DFT results

With PBEsol, we obtain for a boron-for-germanium substitution (B_Ge) (site 2 of 2) in 4H-germanium carbide (P63mc) ((0001)-oriented, in-plane biaxial strain of -2%, 1 of 16 sites doped) an a of 3.157 angstrom, a length of lattice vector c of 10.55 angstrom, a ⟨d_NN⟩ (dopant site, 4-fold coordination) of 1.749 angstrom and a relative change in volume per atom of -1.092 %.

Calculations on the (110) surface of Mg4Ni3 (C2/m) (11.4 Å film) with r2SCAN yield a D(E) averaged from about 0.2 eV below to about 0.2 eV above E_F of 0.621 states/eV per atom.